compound; symmetry; case; functional; remark; formation energy [eV]
tetragonal Pd5SnSi; #123; neutral Sn vacancy defect (Vac_Sn), 28-atom cell, from the pure elements; HSE06; doubtful: it includes the strain energy of another functional's geometry; 3.64
tetragonal Pd12AuIn3; #123; neutral In vacancy defect (Vac_In) (site 1 of 2), 32-atom cell, from the pure elements; rev-vdW-DF2; doubtful: it includes the strain energy of another functional's geometry; 3.12
HfPtSe2Te2; P-3m1; neutral Hf vacancy, 24-atom cell, from the pure elements; HSE06; doubtful: it includes the strain energy of another functional's geometry; 5.08
tetragonal Cd5STe4; #119; neutral interstitial Te (Te_i), 30-atom cell, from the pure elements; PBEsol; -; 1.77
tetragonal CaPd2In7; #139; neutral antisite In on the Pd sublattice (In_Pd), 30-atom cell, from the pure elements; r2SCAN; -; 1.74
cubic HfNi4Au; #216; neutral Ni vacancy defect (Vac_Ni), 24-atom cell, from the pure elements; r²SCAN+rVV10; doubtful: it includes the strain energy of another functional's geometry; 1.67
monoclinic PtPd3Se8; #12; neutral interstitial Pt (Pt_i), 36-atom cell, from the pure elements; optB88-vdW; doubtful: it includes the strain energy of another functional's geometry; 1.03
TiTe; I41md; neutral Te interstitial, 36-atom cell, Te-rich; HSE06; doubtful: it includes the strain energy of another functional's geometry; 4.95